Pd₂AgZn (P4/mmm); hybrid DFT (HSE06); theoretical VBM–CBM gap: 0.00 eV
Zr₂Ti₂Ag (Cmme), periodic 2/2 multilayer; r2SCAN+D3(BJ); theoretical VBM–CBM gap: 0.00 eV
Pb₃S₂I₂ (C2/m); hybrid DFT (HSE06); theoretical VBM–CBM gap: 2.06 eV
L12 VCo₃; vdW-DF3-opt2; theoretical VBM–CBM gap: 0.00 eV
Ti₆TeS (Amm2), periodic 1/1 multilayer; DFT (r2SCAN); theoretical VBM–CBM gap: 0.00 eV
Fe4CoIr7 (Cmmm); BEEF-vdW (remark: not the ground state); theoretical VBM–CBM gap: 0.00 eV
Cr₃Ge (Pm-3n); hybrid DFT (HSE06); theoretical VBM–CBM gap: 0.00 eV; vs lab value: band gap 0 eV (A15, a metal, no gap)
RuBC (Pmm2), periodic 1/1 multilayer; hybrid DFT (HSE06); theoretical VBM–CBM gap: 0.00 eV
Cs5KSbAs (P-6m2), 1 + 1 superlattice; hybrid DFT (HSE06); theoretical VBM–CBM gap: 0.34 eV
Y3ZrRh4 (P4/mmm); DFT (LDA); theoretical VBM–CBM gap: 0.00 eV
LaBrClI (Pm), periodic 1/1 multilayer; hybrid DFT (HSE06); theoretical VBM–CBM gap: 3.92 eV
MnCo₂Sn (P4/mmm); HSE03; theoretical VBM–CBM gap: 0.00 eV